r2SCAN gives BaInSn4 (F-43m) a closest Sn–Sn contact distance of 3.16 Å, a shortest Ba–Sn distance of 3.73 Å and a shortest In–Sn distance of 3.74 Å.